| crystal | system | method | remark | ¹⁷O quadrupole coupling constant (C_Q) [MHz] |
|---|---|---|---|---|
| InGaZnO$_{4}$ with an amorphous structure | O atom (bonded to 1 In, 1 Ga and 2 Zn; 2.90 Å from the defect) (the higher in coupling of 2 such) at interstitial H (charge -1; as H on metal; nearest metals Zn at 1.7 Å, Zn at 1.7 Å, Zn at 2.6 Å, Zn at 2.8 Å and Zn at 3.3 Å) | LAK on r2SCAN geometries | such values missed their lab check; a learned potential made the glass; usually not the lowest form at this charge; includes a lasting rearrangement of the glass | 1.14 |